DFT results

With DFT-r2SCAN, we obtain for BaRuAs2O8 (P-3) a number of 5p electrons per barium atom in filled states of 6.0, a normalized first moment of the occupied Ba 5p projected density of states about the VBM of -11.86 eV, a number of 4d electrons per ruthenium atom in filled states of 5.8, a normalized first moment of the occupied Ru 4d projected density of states about the VBM of -3.71 eV, a number of 4s electrons per arsenic atom in filled states of 0.5 and a normalized first moment of the occupied As 4s projected density of states about the VBM of -9.99 eV.
Calculations on LaY2S3 (P-3m1) with DFT-r2SCAN yield a number of 5d electrons per lanthanum atom in filled states of 2.2, a number of 4f electrons per lanthanum atom in filled states of 0.2, a lanthanum 4f band centre (filled states only, Fermi level at zero) of -2.27 eV, a number of 4d electrons per yttrium atom in filled states of 2.1, a number of 3p electrons per sulfur atom in filled states of 4.6 and a sulfur 3p band centre (filled states only, Fermi level at zero) of -5.24 eV.